{"formula": "hydrogenated amorphous silicon carbide (SiC:H) with 42% H (modelled as Si40C44H60)", "case": "reaction Si-CH3 + H2S → Si-SH + CH4 of one molecule with one Si-CH3 bond, at one 1.85 Å bond picked for a low transition state, with the attacked Si bonded to 4 C, and the leaving C to 3 H and 1 Si at angles of 105°, 111° and 116° to the bond, with the molecule beside it, before it reacts", "xc": "r2SCAN+rVV10", "remark": "the glass is a bond-switching model", "distance from the attacked Si to the leaving C [Å]": 1.85, "distance from the attacked Si to the molecule's S [Å]": 3.68, "distance from the molecule's S to the transferred H [Å]": 1.35, "distance from the leaving C to the transferred H [Å]": 3.05}
{"formula": "p-OSG (SiCOH) with 2 CH3 per 3 Si (cell composition Si27C18O45H54)", "case": "reaction Si-CH3 + H2S → Si-SH + CH4 of one molecule with one Si-CH3 bond, molecule in place before attack on Si with 3 O and 1 C ligands, at one bond of length 1.84 Å selected for a low TS, leaving C attached to 3 H and 1 Si at 111°, 111° and 112° relative to the bond", "xc": "r2SCAN+rVV10", "remark": "the glass is a bond-switching model", "distance from the attacked Si to the leaving C [Å]": 1.84, "distance from the attacked Si to the molecule's S [Å]": 4.32, "distance from the molecule's S to the transferred H [Å]": 1.35, "distance from the leaving C to the transferred H [Å]": 3.40}